Calculated properties

crystal, system, functional, remark, result
"a-InGaZnO4 (low density, 4.75 g/cc)", "O atom (bonded to 1 In, 1 Ga and 1 Zn; to 2 In, 1 Ga and 1 Zn without the defect; 2.24 Å from the defect) at an O vacancy (charge +2; the missing O was bonded to 1 In, 1 Ga and 2 Zn; nearest metals Zn at 1.9 Å, Ga at 2.2 Å, In at 2.6 Å, Zn at 2.7 Å and Zn at 3.0 Å)", DFT (r2SCAN), such values missed their lab check; a learned potential made the glass; includes a lasting rearrangement of the glass, ¹⁷O QCC (C_Q) 5.18 MHz; asymmetry η_Q of the quadrupole coupling tensor 0.26
In-Ga-O in the amorphous phase (In:Ga at. ratio 1:2), "O atom (bonded to 3 Ga; 2.55 Å from the defect) at an O vacancy holding one H (charge +1; as H on metal; the missing O was bonded to 1 In and 2 Ga; nearest metals Ga at 1.9 Å, In at 2.2 Å, Ga at 2.3 Å, Ga at 3.1 Å and Ga at 3.7 Å)", LAK on r2SCAN geometries, such values missed their lab check; a learned potential made the glass, ¹⁷O QCC (C_Q) 4.70 MHz